formula & system & theory & remark & result \\
\hline
NiSi(001)/Si(001) interface with Te substituted for Si & 1.12×10¹⁴ atoms/cm² & DFT-HSE06 & a nearly equal site gives another shift; the contact is strongly strained; an idealized interface; the same calculation in r2SCAN failed its lab check & energy on the substitutional site in the interior of Si relative to the main interface site 2.49 eV; ΔE (substituting for Si in Si atomic layer 3, relative to the main interface site) 0.66 eV; E$_{rel}$ (substitutional, Si atomic layer 2, main interface site = 0) 0.02 eV; relative energy when substituting for Si in the first Si atomic layer (main interface site = 0) 0.00 eV; substitutional impurity energy on the silicon site in the bulk region of NiSi, referenced to the principal interface site 2.21 eV \\
Br as an interstitial at the interface of Ge on Si(001) & 1.69×10¹⁴ per cm² & DFT-r2SCAN & - & energy difference, interstitial in the Si interior minus principal interface site 0.24 eV; energy of an interstitial at the interface relative to the main interface site 0.00 eV; energy difference, interstitial in the Ge interior minus principal interface site 1.49 eV \\
Be in place of Ga or In at the interface of In0.25Ga0.75As on GaAs(001) & 1.56×10¹⁴ per cm² & DFT-r2SCAN & - & substitutional impurity energy on the gallium site in the bulk region of GaAs, referenced to the principal interface site 0.09 eV; energy change on moving the impurity from the main interface site to the Ga site in the 7th atomic layer of GaAs 0.08 eV; ΔE vs. main interface site (Ga site, 3rd atomic layer of GaAs) 0.05 eV; energy on the Ga site in the first atomic layer of GaAs relative to the main interface site 0.04 eV; energy at the Ga site in the second atomic layer of In$_{0.25}$Ga$_{0.75}$As relative to the main interface site 0.00 eV; substitutional impurity energy on the indium site in the bulk region of In$_{0.25}$Ga$_{0.75}$As, referenced to the principal interface site 0.02 eV \\
TiC(111)/4H-SiC(000$\bar{1}$) contact with interfacial Ge_Si substitution & 3.05×10¹⁴ atoms/cm² & DFT-HSE06 & an idealized interface; the same calculation in r2SCAN failed its lab check on Si and Ge & substitutional site energy on the Si site in the interior of 4H-SiC, relative to the main interface site -0.03 eV; substitutional site energy on the Si site in the fourth atomic layer of 4H-SiC, relative to the main interface site 0.00 eV; energy change on moving the impurity from the main interface site to a substitutional Si site in the second atomic plane of 4H-SiC 0.12 eV \\
Al in place of Si at the interface of ZrSi2(010) on Si(001) & 1.69×10¹⁴ per cm² & DFT-r2SCAN & the contact is strongly strained; an idealized interface; this method failed its lab check & substitutional impurity energy on the silicon site in the bulk region of ZrSi$_2$, referenced to the principal interface site -0.01 eV \\
Mn-for-Ga or Mn-for-In substitution at the heterointerface of In$_{0.25}$Ga$_{0.75}$N on (0001)-oriented GaN & 2.85×10¹⁴ atoms/cm² & DFT-HSE06 & a nearly equal site gives another shift & energy at the Ga site in the second atomic layer of In$_{0.25}$Ga$_{0.75}$N relative to the main interface site 0.00 eV; substitutional impurity energy on the gallium site in the bulk region of In$_{0.25}$Ga$_{0.75}$N, referenced to the principal interface site -0.03 eV \\
Pt in place of Ti at the interface of TiC(111) on 4H-SiC(0001) & 3.05×10¹⁴ per cm² & DFT-r2SCAN & a lone dopant may differ; an idealized interface; this method failed its lab check on Si and Ge & energy on the Ti site in the first atomic layer of TiC relative to the main interface site 0.00 eV; substitutional impurity energy on the titanium site in the bulk region of TiC, referenced to the principal interface site 2.07 eV \\
interfacial S occupying an Ge-or-Si site in the CoSi$_2$(001)/Si$_{0.5}$Ge$_{0.5}$(001) contact & 1.62×10¹⁴ atoms/cm² & DFT-r2SCAN & another sort of site lies lower; a nearly equal site gives another shift; the contact is strongly strained; a lone dopant may differ; an idealized interface; this method failed its lab check & energy of an interstitial in bulk Si$_{0.5}$Ge$_{0.5}$ relative to the main interface site 1.77 eV; substitutional impurity energy on the germanium site in the bulk region of Si$_{0.5}$Ge$_{0.5}$, referenced to the principal interface site 1.56 eV; energy change on moving the impurity from the main interface site to the Ge site in the 7th atomic layer of Si$_{0.5}$Ge$_{0.5}$ 1.52 eV; ΔE vs. main interface site (Si site, 3rd atomic layer of Si$_{0.5}$Ge$_{0.5}$) 1.17 eV; energy on the Si site in the first atomic layer of Si$_{0.5}$Ge$_{0.5}$ relative to the main interface site 0.45 eV; energy on the Si site in the first atomic layer of CoSi$_2$ relative to the main interface site 0.00 eV \\
Mn-for-Al or Mn-for-Ga substitution at the heterointerface of Al$_{0.25}$Ga$_{0.75}$N on (0001)-oriented GaN & 2.85×10¹⁴ atoms/cm² & DFT-HSE06 & - & substitutional impurity energy on the gallium site in the bulk region of GaN, referenced to the principal interface site 0.01 eV; ΔE vs. main interface site (Ga site, 3rd atomic layer of GaN) 0.01 eV; energy on the Ga site in the first atomic layer of GaN relative to the main interface site 0.00 eV \\
substitutional Al on the Si site at the TiSi(001)/Si(111) interface & 1.95×10¹⁴ atoms/cm² & DFT-r2SCAN & a nearly equal site gives another shift; the contact is strongly strained; an idealized interface; this method failed its lab check & substitutional impurity energy on the silicon site in the bulk region of TiSi, referenced to the principal interface site 0.54 eV \\
N replacing Ge or Si at the interface between Si$_{0.5}$Ge$_{0.5}$ and the Si(111) substrate & 1.95×10¹⁴ atoms/cm² & DFT-r2SCAN & another sort of site lies lower; the alloy is an ordered stand-in & energy of an interstitial at the interface relative to the main interface site -0.18 eV; energy on the Ge site in the first atomic layer of Si$_{0.5}$Ge$_{0.5}$ relative to the main interface site 0.00 eV; energy on the Si site in the first atomic layer of Si$_{0.5}$Ge$_{0.5}$ relative to the main interface site 0.01 eV; substitutional impurity energy on the germanium site in the bulk region of Si$_{0.5}$Ge$_{0.5}$, referenced to the principal interface site 0.26 eV; energy of an interstitial in bulk Si$_{0.5}$Ge$_{0.5}$ relative to the main interface site -0.29 eV \\
F_i at the NiSi(001)/Si(001) interface & 1.12×10¹⁴ atoms/cm² & DFT-r2SCAN & another sort of site lies lower; a nearly equal site gives another shift; the contact is strongly strained; an idealized interface; this method failed its lab check & energy difference, interstitial in the Si interior minus principal interface site 2.06 eV; energy of an interstitial at the interface relative to the main interface site 0.00 eV; substitutional impurity energy on the nickel site in the bulk region of NiSi, referenced to the principal interface site 3.10 eV; energy of an interstitial in bulk NiSi relative to the main interface site 3.46 eV \\
interstitial F at the C49-TiSi$_2$(131)/Si(111) interface & 1.3×10¹⁴ atoms/cm² & DFT-HSE06 & another sort of site lies lower; a lone dopant may differ; an idealized interface; the same calculation in r2SCAN failed its lab check & energy difference, interstitial in the Si interior minus principal interface site 1.58 eV; energy of an interstitial at the interface relative to the main interface site 0.00 eV; relative defect energy of X_Si in the interface, referred to the main interface site 0.11 eV; ΔE for the interstitial in bulk C49-TiSi$_2$ vs. the main interface site 3.93 eV \\
S in place of Ge or Si at the interface of Si0.5Ge0.5 on Si(001) & 1.69×10¹⁴ per cm² & DFT-r2SCAN & the alloy is an ordered stand-in & substitutional impurity energy on the silicon site in the bulk region of Si$_{0.5}$Ge$_{0.5}$, referenced to the principal interface site 0.15 eV; substitutional impurity energy on the germanium site in the bulk region of Si$_{0.5}$Ge$_{0.5}$, referenced to the principal interface site 0.04 eV \\
C_N substitutional defect at the interface between Pt(311) and GaN(10$\bar{1}$0) & 2.02×10¹⁴ atoms/cm² & DFT-HSE06 & this method puts another site lower; an idealized interface; the same calculation in r2SCAN failed its lab check on Si and Ge & ΔE vs. main interface site (N site, 3rd atomic layer of GaN) 1.26 eV; energy on the N site in the first atomic layer of GaN relative to the main interface site -0.07 eV \\
interfacial Al occupying an Ge-or-Si site in the CoSi$_2$(001)/Si$_{0.5}$Ge$_{0.5}$(001) contact & 1.62×10¹⁴ atoms/cm² & DFT-HSE06 & the contact is strongly strained; an idealized interface; the same calculation in r2SCAN failed its lab check & substitutional impurity energy on the silicon site in the bulk region of Si$_{0.5}$Ge$_{0.5}$, referenced to the principal interface site 1.05 eV; ΔE vs. main interface site (Si site, 3rd atomic layer of Si$_{0.5}$Ge$_{0.5}$) 0.87 eV; energy at the Si site in the second atomic layer of CoSi$_2$ relative to the main interface site 0.00 eV; substitutional impurity energy on the silicon site in the bulk region of CoSi$_2$, referenced to the principal interface site 0.35 eV \\
Ti$_5$Si$_3$(0001)/Si$_{0.5}$Ge$_{0.5}$(111) interface with As substituted for Ge or Si & 1.88×10¹⁴ atoms/cm² & DFT-r2SCAN & another sort of site lies lower; the contact is strongly strained; an idealized interface; this method failed its lab check & substitutional impurity energy on the germanium site in the bulk region of Si$_{0.5}$Ge$_{0.5}$, referenced to the principal interface site 1.44 eV; substitutional impurity energy on the silicon site in the bulk region of Si$_{0.5}$Ge$_{0.5}$, referenced to the principal interface site 1.50 eV; ΔE (replacing Si in Si$_{0.5}$Ge$_{0.5}$ atomic layer 6, with respect to the main interface site) 1.31 eV; ΔE vs. main interface site (Ge site, 3rd atomic layer of Si$_{0.5}$Ge$_{0.5}$) 0.76 eV; energy on the Ge site in the first atomic layer of Si$_{0.5}$Ge$_{0.5}$ relative to the main interface site 0.65 eV; energy on the Si site in the first atomic layer of Ti$_5$Si$_3$ relative to the main interface site 0.35 eV \\
F_i at the NiGe(001)/Ge(001) interface & 1.03×10¹⁴ atoms/cm² & DFT-r2SCAN & another sort of site lies lower; the contact is strongly strained; an idealized interface; this method failed its lab check & energy difference, interstitial in the Ge interior minus principal interface site 1.62 eV; energy of an interstitial at the interface relative to the main interface site 0.00 eV; substitutional impurity energy on the nickel site in the bulk region of NiGe, referenced to the principal interface site 2.47 eV; energy of an interstitial in bulk NiGe relative to the main interface site 2.63 eV \\
Na_i at the SiO$_2$/Si$_{0.5}$Ge$_{0.5}$(001) heterointerface & 1.62×10¹⁴ atoms/cm² & DFT-r2SCAN & a nearly equal site gives another shift; energies inside the insulator are largely the cost of charging the slab; a lone dopant may differ; an idealized interface; this method failed its lab check & energy of an interstitial in bulk Si$_{0.5}$Ge$_{0.5}$ relative to the main interface site 1.95 eV; energy of an interstitial at the interface relative to the main interface site 0.00 eV; energy of an interstitial in bulk SiO$_2$ relative to the main interface site 1.08 eV \\
Ga in place of Si at the interface of SiO2 on Si(110), abrupt model & 1.59×10¹⁴ per cm² & DFT-r2SCAN & energies inside the insulator are largely the cost of charging the slab; an idealized interface; this method failed its lab check & energy on the substitutional site in the interior of Si relative to the main interface site 0.06 eV; energy on the substitutional site in the fifth atomic layer of Si relative to the main interface site 0.05 eV; ΔE (substituting for Si in Si atomic layer 3, relative to the main interface site) 0.00 eV; E$_{rel}$ (substitutional, Si atomic layer 2, main interface site = 0) 0.04 eV; relative energy when substituting for Si in the first Si atomic layer (main interface site = 0) 0.34 eV; substitutional impurity energy on the silicon site in the bulk region of SiO$_2$, referenced to the principal interface site 4.52 eV \\
C incorporated on the As sublattice at the In$_{0.5}$Al$_{0.5}$As-on-In$_{0.5}$Ga$_{0.5}$As(001) interface & 1.44×10¹⁴ atoms/cm² & DFT-r2SCAN & - & substitutional impurity energy on the arsenic site in the bulk region of In$_{0.5}$Ga$_{0.5}$As, referenced to the principal interface site 0.20 eV; energy change on moving the impurity from the main interface site to the As site in the 7th atomic layer of In$_{0.5}$Ga$_{0.5}$As 0.21 eV; ΔE vs. main interface site (As site, 3rd atomic layer of In$_{0.5}$Ga$_{0.5}$As) 0.25 eV; energy on the As site in the first atomic layer of In$_{0.5}$Ga$_{0.5}$As relative to the main interface site 0.12 eV; energy at the As site in the second atomic layer of In$_{0.5}$Al$_{0.5}$As relative to the main interface site 0.00 eV; substitutional impurity energy on the arsenic site in the bulk region of In$_{0.5}$Al$_{0.5}$As, referenced to the principal interface site 0.06 eV \\
S replacing Si at the interface between Si(001) and SiO$_2$, model with interface roughness & 1.69×10¹⁴ atoms/cm² & DFT-r2SCAN & another sort of site lies lower; energies inside the oxide are probably several eV too high; a lone dopant may differ; an idealized interface; this method failed its lab check & substitutional impurity energy on the silicon site in the bulk region of SiO$_2$, referenced to the principal interface site 8.64 eV \\
Ge_Ga substitutional defect at the interface between Pt(001) and GaN(0001) & 1.42×10¹⁴ atoms/cm² & DFT-HSE06 & a lone dopant may differ; an idealized interface; the same calculation in r2SCAN failed its lab check on Si and Ge & substitutional impurity energy on the gallium site in the bulk region of GaN, referenced to the principal interface site 1.82 eV; ΔE vs. main interface site (Ga site, 3rd atomic layer of GaN) 0.38 eV; energy on the Ga site in the first atomic layer of GaN relative to the main interface site 0.00 eV \\
Ge on (111) Si with In substitution for either Ge or Si at the interface & 1.95×10¹⁴ atoms/cm² & DFT-HSE06 & - & energy on the substitutional site in the interior of Si relative to the main interface site 0.45 eV; relative energy when substituting for Ge in the first Ge atomic layer (main interface site = 0) 0.08 eV; E$_{rel}$ (substitutional, Ge atomic layer 2, main interface site = 0) 0.00 eV; energy on the substitutional site in the interior of Ge relative to the main interface site -0.05 eV \\
N replacing Ge or Si at the interface between Si$_{0.75}$Ge$_{0.25}$ and the Si(110) substrate & 1.19×10¹⁴ atoms/cm² & DFT-HSE06 & another sort of site lies lower; the alloy is an ordered stand-in & energy on the substitutional site in the interior of Si relative to the main interface site 0.18 eV; energy on the Ge site in the first atomic layer of Si$_{0.75}$Ge$_{0.25}$ relative to the main interface site 0.00 eV; energy of an interstitial at the interface relative to the main interface site -0.31 eV; energy at the Ge site in the second atomic layer of Si$_{0.75}$Ge$_{0.25}$ relative to the main interface site 0.00 eV; substitutional impurity energy on the germanium site in the bulk region of Si$_{0.75}$Ge$_{0.25}$, referenced to the principal interface site -0.04 eV \\
magnesium impurity on the gallium site at the ErAs(001)-on-GaAs(001) interface, arsenic-terminated & 1.56×10¹⁴ atoms/cm² & DFT-r2SCAN & an idealized interface; this method failed its lab check on Si and Ge & substitutional impurity energy on the gallium site in the bulk region of GaAs, referenced to the principal interface site 0.27 eV; ΔE (replacing Ga in GaAs atomic layer 6, with respect to the main interface site) 0.26 eV; total energy with the impurity replacing Ga in the fourth atomic layer of GaAs minus that with it at the main interface site 0.00 eV; energy at the Ga site in the second atomic layer of GaAs relative to the main interface site 0.13 eV \\
Fe in place of Al or Ga at the interface of Al0.5Ga0.5As on GaAs(001) & 1.56×10¹⁴ per cm² & DFT-HSE06 & - & substitutional impurity energy on the gallium site in the bulk region of GaAs, referenced to the principal interface site 0.01 eV; total energy with the impurity replacing Ga in the fourth atomic layer of GaAs minus that with it at the main interface site 0.01 eV; energy on the Ga site in the first atomic layer of Al$_{0.5}$Ga$_{0.5}$As relative to the main interface site 0.00 eV; substitutional impurity energy on the gallium site in the bulk region of Al$_{0.5}$Ga$_{0.5}$As, referenced to the principal interface site 0.00 eV \\
C in place of Si at the interface of WSi2(110) on Si(001) & 1.12×10¹⁴ per cm² & DFT-r2SCAN & another sort of site lies lower; an idealized interface; this method failed its lab check & substitutional impurity energy on the silicon site in the bulk region of WSi$_2$, referenced to the principal interface site 2.89 eV \\
Ga in place of Ge or Si at the interface of Si0.75Ge0.25 on Si(110) & 1.19×10¹⁴ per cm² & DFT-r2SCAN & the alloy is an ordered stand-in & energy at the Si site in the second atomic layer of Si$_{0.75}$Ge$_{0.25}$ relative to the main interface site 0.00 eV; substitutional impurity energy on the germanium site in the bulk region of Si$_{0.75}$Ge$_{0.25}$, referenced to the principal interface site 0.01 eV; substitutional impurity energy on the silicon site in the bulk region of Si$_{0.75}$Ge$_{0.25}$, referenced to the principal interface site -0.01 eV \\
C incorporated on the Sb sublattice at the InAs-on-GaSb(001) interface & 1.33×10¹⁴ atoms/cm² & DFT-r2SCAN & - & substitutional impurity energy on the antimony site in the bulk region of GaSb, referenced to the principal interface site 0.12 eV; energy change on moving the impurity from the main interface site to the Sb site in the 7th atomic layer of GaSb 0.12 eV; ΔE vs. main interface site (Sb site, 3rd atomic layer of GaSb) 0.11 eV; energy on the Sb site in the first atomic layer of GaSb relative to the main interface site 0.00 eV \\
substitutional Ga on the Si site at the TiSi(101)/Si(001) interface & 1.69×10¹⁴ atoms/cm² & DFT-HSE06 & a nearly equal site gives another shift; an idealized interface; the same calculation in r2SCAN failed its lab check & energy on the substitutional site in the interior of Si relative to the main interface site 1.11 eV; ΔE (substituting for Si in Si atomic layer 3, relative to the main interface site) 0.58 eV; relative energy when substituting for Si in the first Si atomic layer (main interface site = 0) 0.00 eV; energy on the Si site in the first atomic layer of TiSi relative to the main interface site -0.02 eV; substitutional impurity energy on the silicon site in the bulk region of TiSi, referenced to the principal interface site 0.70 eV \\
B substituting for Al, Ga or In at the In$_{0.5}$Al$_{0.5}$As/In$_{0.5}$Ga$_{0.5}$As(001) interface & 1.44×10¹⁴ atoms/cm² & DFT-HSE06 & - & substitutional impurity energy on the gallium site in the bulk region of In$_{0.5}$Ga$_{0.5}$As, referenced to the principal interface site 0.00 eV; total energy with the impurity replacing Ga in the fourth atomic layer of In$_{0.5}$Ga$_{0.5}$As minus that with it at the main interface site 0.00 eV; energy at the Ga site in the second atomic layer of In$_{0.5}$Ga$_{0.5}$As relative to the main interface site 0.02 eV; substitutional impurity energy on the aluminum site in the bulk region of In$_{0.5}$Al$_{0.5}$As, referenced to the principal interface site 0.07 eV \\